Relaxed structures from a DFT study of amorphous Ta36Al24C40; melt-quenched

They can include metastable forms, forms that only their symmetry keeps from distorting, and reference structures, such as a clean host or a free molecule. Many lattices were held, and may come from another functional. Learned potentials proposed many of the starting structures, and made any amorphous part.

A cell of the glass (34 Al, 56 C and 50 Ta atoms), relaxed in PBEsol with its volume free:
140
Lattice="12.1113 0 0 0 12.1113 0 0 0 12.1113" pbc="T T T"
Ta 1.597 5.722 0.197
Ta 9.512 5.527 0.269
Ta 4.202 1.195 0.375
C 0.587 1.922 0.475
C 4.305 3.332 0.457
C 6.601 8.268 0.453
Al 8.392 12.042 0.505
C 5.684 2.733 0.734
Al 4.379 5.34 0.702
Ta 8.965 2.633 0.827
Ta 11.752 7.51 0.825
Al 0.763 10.248 0.905
C 9.204 10.236 0.993
C 2.615 9.455 1.234
Ta 2.256 3.241 1.258
Ta 4.468 8.325 1.428
C 9.982 0.915 1.736
C 10.53 3.92 1.671
Ta 6.82 4.351 1.732
C 6.532 9.091 1.744
Ta 5.791 11.131 1.651
C 9.904 6.908 1.803
Ta 7.824 7.275 2.133
Al 11.616 2.051 2.246
C 1.051 6.64 2.203
C 4.301 0.316 2.372
C 11.846 9.239 2.396
Ta 10.759 11.092 2.513
Ta 6.074 1.74 2.716
Ta 0.113 4.721 2.675
C 7.283 0.042 2.766
Al 2.748 5.796 2.795
C 7.995 2.953 2.878
Ta 1.737 8.531 2.926
Ta 8.237 10.254 2.876
C 1.17 2.861 3.115
Ta 9.352 4.822 3.249
Al 4.448 3.873 3.285
Al 5.359 6.34 3.335
Ta 2.988 1.559 3.397
C 7.273 5.567 3.361
Al 1.15 11.515 3.4
Ta 10.447 7.981 3.535
C 3.955 8.487 3.471
Ta 8.875 1.13 3.61
Ta 3.741 10.743 3.653
C 8.32 8.371 3.843
Ta 5.954 8.953 4.109
C 11.09 5.843 4.151
C 9.608 11.237 4.464
Al 6.494 11.712 4.712
C 2.583 0.064 4.81
Al 11.632 1.078 4.779
Ta 0.973 6.352 4.758
Ta 7.211 3.687 4.886
Al 1.461 3.619 4.967
Ta 7.549 6.699 5.098
Al 10.815 3.791 5.23
Al 11.393 10.425 5.234
Al 3.368 8.201 5.3
C 5.004 10.413 5.403
Al 4.719 2.408 5.491
Ta 8.735 9.462 5.617
C 8.41 1.869 5.7
C 8.926 4.737 5.656
Al 4.251 5.335 5.726
Al 1.917 10.434 5.707
C 10.705 8.604 5.821
Ta 10.178 6.504 6.031
Al 1.988 1.366 6.122
C 2.08 5.13 6.107
C 6.857 8.442 6.105
C 6.297 5.473 6.32
Ta 9.537 0.192 6.447
Al 0.469 8.309 6.646
Ta 4.115 11.909 6.625
Al 6.919 1.094 7.049
Ta 11.898 2.186 7.244
Ta 6.501 10.27 7.186
C 3.639 1.869 7.279
Ta 0.112 5.208 7.34
Ta 8.886 3.163 7.377
Ta 2.607 6.864 7.39
Ta 5.711 7.336 7.485
C 8.768 10.512 7.546
C 2.37 11.22 7.53
Ta 5.873 3.884 7.646
Ta 2.763 3.832 7.674
Al 7.933 5.629 7.669
Ta 0.239 11.211 7.74
C 9.438 6.92 8.134
Ta 10.307 8.962 8.066
C 8.104 11.669 8.099
C 10.921 6.786 8.204
C 10.862 0.665 8.261
C 10.937 3.768 8.29
C 5.461 11.954 8.28
C 0.282 9.236 8.628
Al 2.491 9.414 8.561
C 7.067 2.318 8.673
Al 2.009 0.928 8.76
C 1.51 5.536 8.795
C 3.991 7.414 8.807
Ta 4.755 1.661 9.022
C 6.263 9.04 8.978
C 4.356 4.115 9.27
Ta 9.846 11.408 9.446
Al 0.734 3.659 9.519
Ta 7.982 7.712 9.505
Ta 10.2 5.247 9.64
Ta 10.386 2.224 9.735
Al 5.925 5.549 9.685
Ta 0.319 7.236 9.727
Al 7.533 0.649 9.862
Ta 5.271 10.688 9.87
Ta 3.188 5.896 9.958
C 9.23 9.314 10.106
Ta 7.735 3.673 10.293
C 3.443 9.681 10.309
C 3.152 1.306 10.362
Al 0.39 10.713 10.375
C 8.278 5.905 10.56
Ta 5.051 7.95 10.559
Al 3.254 3.285 10.748
C 9.276 0.763 10.952
C 9.639 3.689 11.139
C 11.549 5.916 11.324
C 0.253 8.953 11.428
C 6.746 11.381 11.382
Al 2.268 8.428 11.459
Al 7.8 9.636 11.609
Al 1.768 0.629 11.687
Al 10.454 9.745 11.651
C 5.365 11.71 11.791
Al 6.866 6.329 11.929
C 3.552 6.939 11.905
C 6.872 2.959 12.047
Ta 11.647 3.678 11.975
Ta 11.181 0.542 12.084
Al 3.506 10.683 12.054

A cell of the glass (34 Al, 56 C and 50 Ta atoms), relaxed in PBEsol with its volume free:
140
Lattice="12.1047 0 0 0 12.1047 0 0 0 12.1047" pbc="T T T"
Al 3.442 10.648 -0.001
Ta 4.224 1.16 0.238
Ta 9.508 5.526 0.277
Ta 1.576 5.754 0.267
C 4.234 3.305 0.442
C 0.596 1.926 0.458
C 6.607 8.203 0.46
Al 8.447 12.028 0.546
C 5.635 2.776 0.691
Ta 8.934 2.633 0.796
Al 4.367 5.333 0.761
Ta 11.728 7.525 0.858
Al 0.733 10.233 0.905
C 9.206 10.195 0.996
Ta 2.237 3.267 1.241
C 2.554 9.409 1.24
Ta 4.447 8.37 1.453
Ta 5.804 11.132 1.457
C 9.987 0.92 1.725
C 10.515 3.91 1.666
C 6.536 9.08 1.714
Ta 6.8 4.342 1.76
C 9.881 6.915 1.811
C 4.285 0.274 2.243
Al 11.599 2.056 2.222
Ta 7.801 7.246 2.152
C 1.018 6.65 2.277
C 11.869 9.267 2.481
Ta 10.701 11.055 2.464
C 7.253 0.007 2.718
Ta 6.054 1.705 2.655
Ta 0.099 4.714 2.694
Al 2.733 5.793 2.845
C 7.984 2.924 2.858
Ta 8.196 10.221 2.878
Ta 1.749 8.534 2.969
C 1.148 2.85 3.112
Ta 9.344 4.813 3.242
Ta 2.976 1.553 3.305
Al 4.432 3.85 3.296
Al 5.343 6.327 3.342
C 7.265 5.545 3.392
Al 1.16 11.519 3.359
C 3.941 8.533 3.502
Ta 8.859 1.103 3.594
Ta 10.429 7.973 3.555
Ta 3.767 10.783 3.66
C 8.3 8.34 3.863
Ta 5.957 8.944 4.129
C 11.064 5.834 4.173
C 9.599 11.208 4.437
Al 6.479 11.715 4.702
C 2.676 0.152 4.826
Al 11.735 1.147 4.769
Ta 0.959 6.352 4.777
Al 1.504 3.657 4.933
Ta 7.241 3.659 4.872
Ta 7.546 6.666 5.132
Al 11.388 10.441 5.193
Al 4.912 2.187 5.297
Al 10.81 3.828 5.261
Al 3.411 8.268 5.368
C 5.018 10.395 5.428
Ta 8.732 9.447 5.62
C 8.433 1.856 5.689
C 8.908 4.747 5.709
Al 4.213 5.366 5.698
Al 1.896 10.528 5.68
C 10.712 8.619 5.824
C 2.091 5.137 6.144
Ta 10.177 6.525 6.057
C 6.86 8.422 6.115
Al 2.143 1.491 6.154
C 6.266 5.422 6.34
Ta 9.555 0.184 6.416
Al 0.506 8.35 6.613
Ta 4.136 11.875 6.641
Al 6.945 1.047 7.036
C 3.977 2.024 7.188
Ta 11.939 2.201 7.247
Ta 6.492 10.223 7.225
Ta 0.117 5.233 7.349
Ta 8.88 3.14 7.399
Ta 2.621 6.866 7.426
Ta 5.704 7.302 7.477
C 8.77 10.508 7.534
C 2.349 11.291 7.518
Ta 5.736 3.768 7.564
Ta 2.755 3.833 7.704
Al 7.899 5.58 7.703
Ta 0.21 11.204 7.72
C 9.415 6.917 8.138
Ta 10.315 8.96 8.077
C 8.098 11.664 8.076
C 10.849 0.687 8.23
C 10.904 6.795 8.223
C 10.918 3.771 8.261
C 5.452 11.884 8.321
Al 2.487 9.461 8.529
C 0.317 9.219 8.61
C 7 2.294 8.654
Al 1.89 0.91 8.809
C 1.494 5.556 8.821
C 4.046 7.304 8.853
C 6.24 9.002 9.001
Ta 4.78 1.581 9.085
C 4.324 4.121 9.287
Ta 9.843 11.421 9.43
Al 0.7 3.67 9.508
Ta 7.975 7.703 9.517
Ta 10.188 5.239 9.633
Ta 10.383 2.228 9.728
Al 5.861 5.504 9.65
Ta 0.303 7.238 9.749
Al 7.545 0.641 9.82
Ta 5.224 10.641 9.917
Ta 3.143 5.884 10.017
C 9.214 9.32 10.095
Ta 7.736 3.665 10.239
C 3.085 1.283 10.334
C 3.394 9.667 10.315
Al 0.383 10.682 10.344
C 8.28 5.909 10.578
Ta 5.042 7.939 10.61
Al 3.191 3.251 10.705
C 9.244 0.795 10.961
C 9.63 3.699 11.128
C 11.535 5.927 11.352
C 0.22 8.948 11.435
C 6.828 11.332 11.361
Al 2.238 8.405 11.459
Al 7.816 9.594 11.648
Al 10.444 9.763 11.626
C 5.624 12.049 11.571
Al 1.742 0.595 11.685
Al 6.841 6.261 11.924
C 3.536 6.933 11.945
C 6.836 3.04 12.014
Ta 11.637 3.695 11.97
Ta 11.176 0.556 12.057

A cell of the glass (34 Al, 56 C and 50 Ta atoms), relaxed in PBEsol with its volume free:
140
Lattice="12.1098 0 0 0 12.1098 0 0 0 12.1098" pbc="T T T"
C 4.171 7.267 0.12
Ta 8.572 2.707 0.314
Ta 0.885 4.43 0.329
Ta 3.896 9.405 0.286
C 3.561 0.601 0.479
C 6.399 2.101 0.517
C 1.255 2.321 0.681
C 10.75 8.988 0.667
C 5.597 10.717 0.737
Al 6.188 4.294 0.929
Ta 9.947 11.016 0.856
C 11.905 11.784 1.029
Ta 2.22 7.109 1.088
Al 11.625 7.244 1.14
Al 4.42 2.324 1.244
Ta 8.928 8.124 1.237
C 8.096 4.598 1.434
Al 7.325 11.943 1.439
Ta 1.709 0.417 1.516
C 2.081 9.274 1.542
C 9.136 0.946 1.613
Ta 10.31 4.814 1.619
C 2.561 4.958 1.633
C 8.147 10.043 1.57
Ta 11.258 1.96 1.724
Al 5.163 7.099 1.882
Al 6.322 9.418 2.135
C 2.822 10.303 2.227
Ta 4.448 11.686 2.232
C 12.09 3.975 2.34
C 8.399 3.589 2.417
Ta 1.924 3.145 2.737
C 10.03 6.5 2.693
Ta 6.752 2.068 2.768
Ta 4.478 4.442 3.006
Al 7.807 5.759 3.116
Al 11.828 10.98 3.064
Ta 0.849 5.749 3.241
C 2.621 1.104 3.29
C 9.209 7.401 3.328
Al 1.011 8.644 3.251
C 5.801 5.984 3.44
Ta 9.497 0.374 3.598
Al 3.203 6.929 3.675
Ta 8.836 9.478 3.687
C 10.689 2.003 4.054
C 6.785 9.273 4.092
Ta 6.734 11.568 4.129
C 5.61 3.07 4.248
Al 11.465 3.764 4.287
C 2.726 4.939 4.27
Ta 4.65 9.402 4.282
Ta 2.449 11.194 4.331
Ta 0.62 1.243 4.391
C 4.598 11.585 4.415
Ta 8.772 3.187 4.484
C 7.861 1.237 4.551
Ta 4.103 1.577 4.653
C 8.024 5.076 4.96
Al 6.216 7.206 4.967
C 12.086 5.417 5.258
C 4.143 7.618 5.295
C 5.171 3.675 5.494
Al 11.397 8.216 5.514
Al 2.183 8.617 5.626
C 9.313 8.845 5.71
Al 10.039 10.747 5.738
Al 6.539 1.994 5.819
Ta 9.028 6.721 5.767
Ta 1.569 4.083 5.949
Ta 4.194 5.539 5.861
C 11.052 6.183 5.863
Al 10.708 1.284 6.133
Al 0.46 11.159 6.06
Ta 7.294 9.412 6.158
C 0.459 2.144 6.338
Al 8.073 0.043 6.526
Ta 5.218 11.321 6.455
Al 2.336 1.246 6.672
Ta 6.988 4.555 6.723
C 11.479 9.797 6.944
C 4.935 1.17 6.996
Al 9.001 2.779 7.3
Ta 4.459 8.526 7.349
Al 2.558 10.654 7.339
Ta 4.332 3.071 7.528
C 3.106 4.889 7.523
C 0.492 4.785 7.725
Al 2.321 6.823 7.71
Al 6.75 7.231 7.664
C 8.342 5.929 7.775
Ta 9.787 8.989 7.815
Ta 10.61 5.758 8.051
Ta 11.922 2.888 8.192
C 4.273 10.439 8.213
C 0.645 6.039 8.397
Ta 6.759 1.502 8.503
C 6.124 3.636 8.567
Al 7.597 10.534 8.611
C 10.06 3.759 8.844
Al 0.314 9.899 8.794
Ta 4.231 0.337 8.916
Al 1.434 0.549 8.985
Ta 4.905 5.387 9.046
C 10.528 7.552 9.232
C 5.212 7.651 9.2
Ta 8.024 4.32 9.428
Ta 1.962 4.52 9.441
Al 8.603 7.001 9.509
Al 10.354 11.487 9.455
C 1.107 2.511 9.783
Al 5.098 9.769 9.843
C 6.337 11.6 9.794
Al 9.857 2.008 9.873
C 3.838 3.758 10.049
C 1.396 8.773 10.068
C 0.215 11.41 10.138
C 7.918 2.264 10.288
Ta 3.164 7.458 10.304
Ta 0.175 6.862 10.391
Ta 5.747 3.005 10.703
Ta 9.944 8.983 10.719
Al 7.962 0.352 10.764
Al 10.492 4.369 10.763
C 2.423 9.41 10.832
C 6.257 5.182 11.048
C 9.161 10.936 10.988
Al 2.617 11.547 11.019
Ta 2.784 2.174 11.088
Ta 5.981 7.355 11.121
Ta 0.034 1.147 11.24
C 1.964 5.92 11.218
C 8.134 7.952 11.291
Ta 5.362 0.293 11.567
Ta 7.257 9.985 11.644
C 10.629 2.544 11.77
Ta 8.266 5.77 11.843
Ta 3.846 5.053 11.939
C 11.107 5.782 11.948
Ta 0.541 9.866 12.074

A cell of the glass (34 Al, 56 C and 50 Ta atoms), relaxed in PBEsol with its volume free:
140
Lattice="12.124 0 0 0 12.124 0 0 0 12.124" pbc="T T T"
Al 9.26 0.834 0.013
Al 3.916 1.654 0.132
Ta 9.002 9.823 0.124
Ta 3.151 7.163 0.396
Ta 7.38 7.47 0.429
C 11.103 9.557 0.436
Al 6.461 2.352 0.503
Al 1.427 2.959 0.508
Al 3.02 11.339 0.539
Ta 1.066 9.439 0.614
C 8.432 2.646 0.663
Ta 0.43 5.724 0.825
Ta 10.534 3.466 0.93
Ta 3.594 4.408 0.93
C 5.678 4.138 1.087
C 3.316 9.379 1.239
Ta 7.787 4.669 1.445
Ta 6.68 11.351 1.408
Al 10.82 11.409 1.495
C 8.744 11.701 1.481
C 6.014 1.132 2.025
C 0.258 3.746 1.968
C 8.56 8.521 1.972
Al 10.801 8.761 2.216
C 11.389 6.87 2.345
Al 5.18 6.037 2.362
Al 2.945 1.047 2.523
Ta 8.268 1.58 2.479
C 9.625 4.691 2.514
C 7.169 6.389 2.492
Ta 12.022 1.608 2.597
Al 4.624 9.836 2.76
Al 0.97 11.196 2.796
Al 2.497 6.178 2.905
Al 2.313 8.735 2.923
Ta 5.368 3.004 2.965
C 3.839 4.635 3.103
Ta 1.977 3.559 3.193
Ta 8.702 10.276 3.187
Ta 9.203 6.817 3.29
C 6.53 10.424 3.301
Ta 11.493 4.994 3.38
Ta 6.678 8.138 3.597
C 3.655 11.539 3.695
Ta 5.531 0.217 3.934
C 10.143 1.633 3.856
C 7.339 2.789 4.148
C 1.565 1.782 4.164
Al 0.039 7.518 4.164
C 2.402 11.138 4.22
Al 10.727 11.826 4.183
Al 9.253 3.649 4.269
Ta 6.933 5.149 4.483
C 5.406 6.655 4.684
C 8.383 8.524 4.754
Al 3.463 2.08 5.032
Al 11.612 2.753 5.018
Ta 3.692 7.791 5.14
Ta 4.111 4.901 5.24
C 8.837 5.484 5.176
Ta 8.43 1.068 5.336
Al 1.22 5.035 5.33
C 9.055 11.118 5.299
Ta 1.348 9.616 5.351
Ta 10.302 9.33 5.496
Ta 7.039 10.385 5.468
Al 3.963 10.546 5.592
Ta 1.355 0.39 5.748
C 11.883 11.056 5.689
Ta 6.002 2.618 5.826
Al 10.562 6.199 5.817
C 6.421 0.428 5.887
C 2.611 6.164 6.147
C 6.086 4.679 6.436
C 4.843 8.821 6.515
C 5.446 11.634 6.473
C 12.016 8.7 6.639
C 12.078 2.072 6.744
Al 8.166 8.108 6.836
Ta 10.874 0.318 6.945
C 2.379 10.915 6.919
Al 8.169 5.306 7.017
Ta 5.881 6.84 7.032
Al 2.795 3.271 7.335
Ta 1.225 7.178 7.255
C 8.909 0.671 7.484
Ta 3.627 0.502 7.595
Al 8.797 2.782 7.565
Al 11.983 4.091 7.6
Al 8.81 10.621 7.598
C 11.347 6.054 7.676
C 5.196 2.013 7.794
Al 3.578 5.715 7.933
Ta 3.175 9.235 7.921
Ta 5.93 9.78 8.047
Ta 0.467 10.362 7.951
Ta 6.842 0.583 8.052
Ta 10.623 8 8.084
Ta 6.273 3.862 8.436
Ta 0.871 1.625 8.553
C 4.361 2.596 8.783
C 1.493 4.051 8.811
C 6.729 8.085 8.789
C 2.594 7.369 8.868
C 11.623 0.009 8.955
C 5.527 5.698 9.062
C 7.693 2.285 9.338
Al 10.257 5.485 9.294
Ta 9.659 0.91 9.517
C 11.883 9.07 9.483
Ta 7.67 6.42 9.59
C 4.41 9.601 9.785
Ta 4.58 7.413 9.852
C 9.53 7.425 9.871
Al 4.833 11.562 10.021
Al 2.306 0.068 10.127
Al 1.745 9 10.126
Ta 3.047 3.375 10.205
Ta 1.677 5.967 10.222
Al 7.426 10.579 10.182
Al 5.791 1.914 10.284
Ta 12.005 3.58 10.388
C 1.536 1.957 10.742
Ta 11.307 10.793 10.676
C 9.203 11.392 10.677
Ta 8.603 3.58 10.775
C 11.678 5.726 10.87
C 8.893 7.957 10.997
C 10.405 2.216 11.095
C 3.492 5.423 11.06
Ta 11.255 7.919 11.089
Ta 5.666 5.2 11.323
C 1.369 10.999 11.403
C 7.855 5.526 11.622
C 1.269 7.621 11.656
Ta 12.055 1.026 11.754
C 10.861 4.964 11.75
Ta 4.934 9.361 11.877
C 5.321 7.282 11.957
C 6.895 9.79 12.005
